Simulation summary

According to PBEsol, neptunium disilicide [C2/c] has a shortest Np–neighbor distance in the first coordination shell of 2.963 Å and a longest Np bond length in the first coordination shell of 3.055 Å.